Simulation summary

Formula  Symmetry  Functional  Result  expt.
cubic PoO2  Fm-3m  r2SCAN+rVV10  crystallographic density D_x 9.95 g/cm³; formation energy ΔE_cp relative to the most competing phases 55 meV/atom; atomisation energy per atom 3.82 eV/atom  density 8.96 g/cm³
triclinic LiGeTe2  P-1  r2SCAN meta-GGA  crystallographic density D_x 4.74 g/cm³; formation energy ΔE_cp relative to the most competing phases -14 meV/atom; atomisation energy per atom 3.00 eV/atom  LiGeTe2 (triclinic): density 4.9 g/cm³ (X-ray density)
ZnTe  -  DFT (PBEsol)  crystallographic density D_x 5.74 g/cm³; formation energy ΔE_cp relative to the most competing phases -293 meV/atom  density 5.65 g/cm³ (zincblende, 300 K)
orthorhombic Ag2GeSeS2  Cmc2_1  r2SCAN meta-GGA  crystallographic density D_x 5.07 g/cm³; formation energy ΔE_cp relative to the most competing phases 7 meV/atom; atomisation energy per atom 3.28 eV/atom  -
rhombohedral ScLa3O6  R-3  r2SCAN meta-GGA  crystallographic density D_x 5.61 g/cm³; formation energy ΔE_cp relative to the most competing phases 44 meV/atom; atomisation energy per atom 7.00 eV/atom  -
MgCu2-type Al2Tb  -  r2SCAN meta-GGA  crystallographic density D_x 5.84 g/cm³; formation energy ΔE_cp relative to the most competing phases -91 meV/atom; D(E_F) 0.73 per eV per atom  density 5.807 g/cm³ (X-ray density)
rhombohedral Sb8Te9  R-3m  r2SCAN+rVV10  crystallographic density D_x 6.37 g/cm³; formation energy ΔE_cp relative to the most competing phases 3 meV/atom; atomisation energy per atom 2.76 eV/atom; D(E_F) 0.01 per eV per atom  -
cubic GaMn4CuS8  F-43m  r2SCAN meta-GGA  crystallographic density D_x 3.97 g/cm³; formation energy ΔE_cp relative to the most competing phases 26 meV/atom; atomisation energy per atom 3.93 eV/atom; D(E_F) 0.44 per eV per atom  -
Zr2SnC MAX phase  P63/mmc  r2SCAN meta-GGA  crystallographic density D_x 7.19 g/cm³; formation energy ΔE_cp relative to the most competing phases -17 meV/atom; atomisation energy per atom 6.44 eV/atom; D(E_F) 0.39 per eV per atom  density 7.2 g/cm³ (theoretical density from lattice parameters)
tetragonal Ce2Sb  I4/mmm  r2SCAN meta-GGA  crystallographic density D_x 7.15 g/cm³; formation energy ΔE_cp relative to the most competing phases -19 meV/atom; atomisation energy per atom 4.49 eV/atom; D(E_F) 1.36 per eV per atom  -
trigonal Ge2Te3  P-31m  HSEsol  crystallographic density D_x 6.16 g/cm³; formation energy ΔE_cp relative to the most competing phases 29 meV/atom  -
tetragonal double perovskite GaSr2SbO6  -  r2SCAN+rVV10  crystallographic density D_x 6.36 g/cm³; formation energy ΔE_cp relative to the most competing phases -37 meV/atom; atomisation energy per atom 5.23 eV/atom  density 6.22 g/cm³ (tetragonal)
Ce6WO12  R-3  r2SCAN meta-GGA  crystallographic density D_x 7.00 g/cm³; formation energy ΔE_cp relative to the most competing phases 44 meV/atom; atomisation energy per atom 6.95 eV/atom  -
La2Pd2O7  Fd-3m  r2SCAN meta-GGA  crystallographic density D_x 6.90 g/cm³; formation energy ΔE_cp relative to the most competing phases -33 meV/atom; atomisation energy per atom 5.29 eV/atom  -
trigonal SnNiBr6  P-31c  r2SCAN+rVV10  crystallographic density D_x 4.83 g/cm³; formation energy ΔE_cp relative to the most competing phases -6 meV/atom; atomisation energy per atom 2.87 eV/atom  -
Nb3TeI7  R3m  r2SCAN+rVV10  crystallographic density D_x 5.96 g/cm³; formation energy ΔE_cp relative to the most competing phases 9 meV/atom; atomisation energy per atom 3.67 eV/atom  -